PBE0-D3(BJ)//ωB97X-D3(BJ) gives the polar dissociation of an isolated Ru(CO)(PH₃) molecule to Ru(CO)⁻ and PH₃⁺ by electron impact (remark: not checked against measurements; a ground state's spin is unsure) a thermochemical threshold Eth(0 K) of 10.04 eV. r²SCAN-D4//ωB97X-D3(BJ) predicts that the reaction MoH₂Cl₄(g) + e⁻ → MoHCl₄(g) + H⁻(g) (remark: not checked against measurements; the neutral has a lower form) has a thermochemical threshold Eth(0 K) of 0.85 eV. ωB97M-V//ωB97X-D3(BJ) gives ion-pair production in the gas phase (e + GeFCl → GeF⁺ + Cl⁻ + e) (remark: not checked against measurements) a thermochemical threshold Eth(0 K) of 8.07 eV. r²SCAN-D4//ωB97X-D3(BJ) gives the ionizing collision of an electron with a free TaHF₄ molecule producing TaF₄ + H⁺ + 2e (remark: not checked against measurements) a thermochemical threshold Eth(0 K) of 16.50 eV. ωB97M-V//ωB97X-D3(BJ) gives the gas-phase dissociative ionization e⁻ + SiBr(OMe) → Si(OMe) + Br⁺ + 2 e⁻ (remark: not checked against measurements) a thermochemical threshold Eth(0 K) of 15.68 eV. r²SCAN-D4//ωB97X-D3(BJ) predicts that the gas-phase ion-pair formation e⁻ + Te2 → Te⁺ + Te⁻ + e⁻ (parent molecule: ditellurium) (remark: not checked against measurements) has a thermochemical threshold Eth(0 K) of 9.70 eV. CCSD(T)//ωB97X-D3(BJ) predicts that the gas-phase dissociative electron attachment e⁻ + n-C5H12 → nPr + C2H5⁻ (parent molecule: pentane) (remark: not checked against measurements) has a thermochemical threshold Eth(0 K) of 3.95 eV. r²SCAN-D4//ωB97X-D3(BJ) predicts that the ionizing collision of an electron with a free GeF₂I₂ molecule producing GeF₂I + I⁺ + 2e (remark: not checked against measurements) has a thermochemical threshold Eth(0 K) of 12.85 eV. CCSD(T)//ωB97X-D3(BJ) gives the ionizing electron–FeF₂(CO) collision producing FeF₂ + CO⁺ + 2e in the gas phase (remark: not checked against measurements) a thermochemical threshold Eth(0 K) of 14.43 eV. ωB97M-V//ωB97X-D3(BJ) predicts that the gas-phase dissociative ionization e⁻ + ZnMe(OMe) → Zn(OMe)⁺ + CH3 + 2 e⁻ (remark: not checked against measurements) has a thermochemical threshold Eth(0 K) of 11.66 eV. PBE0-D3(BJ)//ωB97X-D3(BJ) predicts that the reaction SiOClBr(g) + e⁻ → SiOCl(g) + Br⁻(g) (remark: not checked against measurements) has a thermochemical threshold Eth(0 K) of 0.31 eV. r²SCAN-D4//ωB97X-D3(BJ) gives the ionizing collision of an electron with a free OsH₂ molecule producing OsH + H⁺ + 2e (remark: not checked against measurements) a thermochemical threshold Eth(0 K) of 16.63 eV. B2GP-PLYP-D3(BJ)//ωB97X-D3(BJ) predicts that the ionizing collision of an electron with a free PF₂Cl molecule producing PFCl + F⁺ + 2e (remark: not checked against measurements) has a thermochemical threshold Eth(0 K) of 22.58 eV. PBE0-D3(BJ)//ωB97X-D3(BJ) predicts that the gas-phase ion-pair formation e⁻ + SnCl3(NMe2) → SnCl3⁻ + NMe2⁺ + e⁻ (remark: not checked against measurements; a ground state's spin is unsure; the ion is taken intact, though it has a lower isomer) has a thermochemical threshold Eth(0 K) of 7.02 eV. B2GP-PLYP-D3(BJ)//ωB97X-D3(BJ) gives the reaction InOCl(g) + e⁻ → InO⁺(g, loosely bound complex) + Cl(g) + 2e⁻ (remark: not checked against measurements) a thermochemical threshold Eth(0 K) of 12.10 eV. CCSD(T)//ωB97X-D3(BJ) gives the gas-phase dissociative ionization e⁻ + SiCl(NMe2) → Si(NMe2) + Cl⁺ + 2 e⁻ (remark: not checked against measurements) a thermochemical threshold Eth(0 K) of 17.37 eV. B2GP-PLYP-D3(BJ)//ωB97X-D3(BJ) predicts that ion-pair production in the gas phase (e + CClI₂ → CClI⁺ + I⁻ + e) (remark: not checked against measurements) has a thermochemical threshold Eth(0 K) of 7.39 eV. ωB97M-V//ωB97X-D3(BJ) gives BH⁻ formation by electron attachment to gas-phase BHCl with loss of a neutral chlorine atom (remark: not checked against measurements) a thermochemical threshold Eth(0 K) of 4.26 eV. B2GP-PLYP-D3(BJ)//ωB97X-D3(BJ) predicts that the gas-phase dissociative ionization e⁻ + RhMe(CO)4 → Rh(CO)4⁺ + CH3 + 2 e⁻ (remark: not checked against measurements) has a thermochemical threshold Eth(0 K) of 8.85 eV. CCSD(T)//ωB97X-D3(BJ) gives the ionizing collision of an electron with a free AlH₂(PH₃) molecule producing AlH(PH₃) + H⁺ + 2e (remark: not checked against measurements) a thermochemical threshold Eth(0 K) of 15.98 eV. B2GP-PLYP-D3(BJ)//ωB97X-D3(BJ) predicts that the gas-phase dissociative ionization e⁻ + ZnHMe → ZnH⁺ + CH3 + 2 e⁻ (remark: not checked against measurements) has a thermochemical threshold Eth(0 K) of 10.94 eV. ωB97M-V//ωB97X-D3(BJ) gives ion-pair production in the gas phase (e + RhF₃ → RhF₂⁺ + F⁻ + e) (remark: not checked against measurements) a thermochemical threshold Eth(0 K) of 9.85 eV. r²SCAN-D4//ωB97X-D3(BJ) gives the gas-phase dissociative electron attachment e⁻ + TiCl2(NMe2) → TiCl(NMe2)⁻ + Cl (remark: not checked against measurements; a ground state's spin is unsure) a thermochemical threshold Eth(0 K) of 4.45 eV. PBE0-D3(BJ)//ωB97X-D3(BJ) gives the gas-phase dissociative ionization e⁻ + GaH2(NH2) → GaH(NH2) + H⁺ + 2 e⁻ (remark: not checked against measurements) a thermochemical threshold Eth(0 K) of 16.98 eV. PBE0-D3(BJ)//ωB97X-D3(BJ) predicts that the gas-phase dissociative ionization e⁻ + Mg(vinyl)2 → Mg(vinyl) + C2H3⁺ + 2 e⁻ (remark: not checked against measurements) has a thermochemical threshold Eth(0 K) of 11.58 eV. B2GP-PLYP-D3(BJ)//ωB97X-D3(BJ) predicts that ion-pair production in the gas phase (e + IrO₂F → IrO₂⁺ + F⁻ + e) (remark: not checked against measurements) has a thermochemical threshold Eth(0 K) of 10.98 eV. r²SCAN-D4//ωB97X-D3(BJ) predicts that electron-impact ion-pair formation from gas-phase SiCl₃(OSiH₃) yielding SiCl₃⁻ and rearranged SiH₃O⁺ (remark: not checked against measurements) has a thermochemical threshold Eth(0 K) of 9.13 eV. ωB97M-V//ωB97X-D3(BJ) gives the gas-phase dissociative electron attachment e⁻ + MoOCl(OMe) → MoCl(OMe) + O⁻ (remark: not checked against measurements) a thermochemical threshold Eth(0 K) of 5.14 eV. CCSD(T)//ωB97X-D3(BJ) predicts that the gas-phase ion-pair formation e⁻ + nPrOH → CH3CH2CHOH⁺ + H⁻ + e⁻ (parent molecule: 1-propanol) (remark: not checked against measurements) has a thermochemical threshold Eth(0 K) of 9.85 eV. B2GP-PLYP-D3(BJ)//ωB97X-D3(BJ) gives the polar dissociation of an isolated AgCl(NH₃) molecule to AgCl⁻ and NH₃⁺ by electron impact (remark: not checked against measurements) a thermochemical threshold Eth(0 K) of 9.83 eV. r²SCAN-D4//ωB97X-D3(BJ) predicts that the gas-phase DI channel e⁻ + TaOI₂ → 2e⁻ + TaOI⁺ + I (remark: not checked against measurements) has a thermochemical threshold Eth(0 K) of 11.50 eV. PBE0-D3(BJ)//ωB97X-D3(BJ) predicts that the gas-phase ion-pair formation e⁻ + MoCpCl(CO)2 → MoCp(CO)2⁺ + Cl⁻ + e⁻ (remark: not checked against measurements; a ground state's spin is unsure) has a thermochemical threshold Eth(0 K) of 7.30 eV.